When a two-dimensional crystal of ZrHf$_{3}$Se$_{8}$ in P2/m (thickness of 2 layers) is calculated with PBE+D3(BJ), the cleavage energy is 0.46 J/m2. When the (010) surface plane of TiZrHfN$_{3}$ in Imm2 (8.9 Å thick layer) is calculated with PET-MAD-S 1.6 (machine-learned potential), the surface energy σ is 1.36 J/m2. When a neutral Al-on-In antisite in Cu2InAlO4 in R-3m (32-atom cell, from the pure elements) is calculated with PBEsol (remark: doubtful), the formation energy E$_{f}$ is -4.21 eV. When the (110) surface of Ni2GeSi in Pmm2 (9.1 Å film) is calculated with vdW-DF-cx, the electron work function is 4.60 eV. When a neutral C antisite on the Si site (C$_{\mathrm{Si}}$) (site 2 of 2) in SnSi$_{2}$C$_{3}$ in P3m1 (24-atom supercell, referenced to the pure elements) is calculated with PBE, the formation energy E$_{f}$ is 4.74 eV. When a sheet of ZrSSe in P3m1 (4 layers) is calculated with LAK, the CBM depth below vacuum is 5.22 eV. When a substitutional Ga impurity at the Ge site (Ga$_{\mathrm{Ge}}$) in Ge$_{3}$Si$_{3}$N$_{8}$ in P-6 (substitution level 1/6) is calculated with RPBE (remark: doubtful: it includes the strain energy of another functional's geometry), the ΔE$_{sub}$ is 0.99 eV. We ran PBE+D3(BJ) on WNbS$_{3}$Te in Pmm2 and found that its E$_{form}$ is -0.86 eV/atom.